Computed values

We ran r2SCAN and r2SCAN+rVV10 on Al4Sb3As (P-43m) and found that its electronic permittivity is 9.79, its ionic permittivity is 1.51, its refractive index is 3.13, its birefringence is 0.000, its reflectance below the gap is 0.266 and its electronic polarisability is 39.1 Å³ per formula unit.
We ran r2SCAN+U on clinopyroxene CaCoGe2O6 (absolute temperature 300 K) and found that its lattice thermal conductivity within one 100 nm grain (a) is 3.5 W/(m K), its lattice thermal conductivity within one 100 nm grain (b) is 3.0 W/(m K) and its lattice thermal conductivity within one 100 nm grain (c) is 5.1 W/(m K).